Calculated properties

hydroxylated (111)-oriented slab of bixbyite In2O3 with 3.4 bridged OH groups per nm², In atom (in C2H6InO; bonded to O and C, and to 2 O of the surface) of the adsorbed product of the step O-InMe2* + H2O2 → O-InMe(OMe)* + H2O (earlier: InMe3 binds at O-H and loses Me as CH4), surface coverage 0.56 nm⁻²
functional: PBEsol ΔSCF on r2SCAN+rVV10 geometries
remark: its lab check passed, but had no case like this; the product may have lower forms
core-level In 3d5/2 binding-energy shift (relative to the substrate's own line): 0.99 eV

bare (110) face of InP, surface In atom (bonded to 3 P, and to Cl of the adsorbate; 0.3 Å below the adsorbate-free surface's top heavy atom) beside reacted SiCl4 (split into Cl3Si (on P) and Cl (on In)), surface coverage 0.68 nm⁻²
functional: PBEsol ΔSCF on r2SCAN+rVV10 geometries
remark: its lab check passed, but had no case like this; other products may be lower
core-level In 3d5/2 binding-energy shift (relative to the substrate's own line): 0.08 eV